substitutional chlorine impurity (Cl_O) in low-density (5.24 g cm⁻³) amorphous InGaZnO4, site: O, original bonds: O–Ga 1.82 Å, O–Ga 1.89 Å, O–Zn 2.03 Å by HSE06 (relaxed in HSE06) (remark: a learned potential made the glass; not checked against measurements; one site in one model) -> transition level below conduction band (+1/-1) -0.23 eV